P for Si in plane 3 (site 1, with 1 Ge and 3 Si as neighbours) at a contact of amorphous Ti0.33(Si,Ge)0.67 on Si0.5Ge0.5, sample 3 by r2SCAN (VASP, unrelaxed, k points: 4) => segregation energy from the bulk -0.69 eV, shift of the electron barrier -0.710 eV
Si atom jump along Si(0)–Si(2+)–O (entry 7, d(Si–Si) = 2.40 Å, θ(Si–O–Si) = 136°) in Si(001)/SiO₂ interface model A by r2SCAN (CP2K, on a learned potential's structure) => formation energy relative to the atom in crystalline Si 3.14 eV